[rVV10] Ge2PtSe5S (Cm): E_form = -0.24 eV per atom